adsorbed layer of F atoms on Al-terminated Ni2Al3(10-11), 1.21 nm² cell | rev-vdW-DF2 | work function at a coverage of 0.8 per nm² 4.21 eV | mean atoms-in-molecules (Bader) net charge per adsorbate at 0.8 per square nanometre -0.91 e | work function at a coverage of 4.1 per nm² 5.23 eV | mean atoms-in-molecules (Bader) net charge per adsorbate at 4.1 per square nanometre -0.92 e
H-adsorbed cubic TaN(100) (θ = 15.6 H/nm², initially adsorbate-free surface), 0.77 nm² cell | RPBE//r2SCAN+rVV10 (remark: a rebuilt layer, which a real surface needn't reach; r2SCAN+rVV10's magnetism here may be an artefact; the slab may be too thin; the starting surface has a lower form) | electron work function 4.57 eV | work function shift with respect to the unmodified surface 1.63 eV
clean CoSi2(111) (Si-Co-Si trilayer at the surface) after uptake of 8.2 S/nm², 1.10 nm² cell | rev-vdW-DF2//r2SCAN+rVV10 (remark: a rebuilt layer, which a real surface needn't reach) | electron work function 5.30 eV | work function shift with respect to the unmodified surface 0.00 eV
atomic I adlayer on Al/Ru-terminated RuAl(110), 1.01 nm² cell | rev-vdW-DF2 | work function at a coverage of 6.9 per nm² 4.65 eV | mean atoms-in-molecules (Bader) net charge per adsorbate at 6.9 per square nanometre -0.32 e | work function at a coverage of 7.9 per nm² 4.27 eV | mean atoms-in-molecules (Bader) net charge per adsorbate at 7.9 per square nanometre -0.33 e | work function at a coverage of 8.9 per nm² 4.58 eV | mean atoms-in-molecules (Bader) net charge per adsorbate at 8.9 per square nanometre -0.32 e